Simulation summary

When Zn₆Mg₆Ca (P6/mmm, no. 191) is calculated with TM, the theoretical band-gap energy is 0.00 eV.

We ran r²SCAN on the (110) surface plane of GaPt₄Sc₅ (P4/mmm, no. 123) (7.0 Å film) and found that its theoretical band-gap energy is 0.00 eV.

We ran GGA-PBEsol on the (112̄0) surface plane of NbZnF₆ (P312, no. 149) (7.5 Å film) and found that its theoretical band-gap energy is 0.00 eV.

When the (110) surface plane of ZnZr₅ (P4/mmm, no. 123) (4.5 Å film) is calculated with r²SCAN, the theoretical band-gap energy is 0.00 eV.

We ran HSE on the (110) surface of HfZr5In4 (P4/mmm) (4.4 Å film) and found that its theoretical band-gap energy is 0.00 eV.

We ran HSE on the (100) surface plane of Ag₂F₅ (C2/c, no. 15) (13.5 Å film) and found that its theoretical band-gap energy is 0.00 eV.

When a (110) slab of CuMoZr₂ (about 7 Å thick, with Ni for the outermost Cu) is calculated with r²SCAN, the theoretical band-gap energy is 0.00 eV.

We ran TASK on a (100) slab of RuB₂ (about 10 Å thick, with Ir for the outermost Ru) and found that its theoretical band-gap energy is 0.00 eV.